Simulation summary

La at a Hf site in the (110) twin boundary of the monoclinic HfO2 polymorph, substituting on the most open Hf site, charge -1, one solute atom per 1.15 nm² | DFT (r2SCAN) (remark: not checked against measurements; no finite-size charge correction) | energy of the segregated solute minus that of the solute on a substitutional site in bulk HfO2: -0.52 eV